{"formula": "a 5-atom Ru cluster on Si(111), with one CH3 on each top Si atom", "case": "lowest form found, unreacted with the surface", "xc": "DFT-PBEsol", "remark": "the same calculation in r2SCAN+rVV10 missed its lab check; a much lower form may have been missed; rests on an intact structure that is metastable against reacting with the surface", "energy cost of dividing into two surface-bound clusters with 3 and 2 atoms [eV]": 6.92}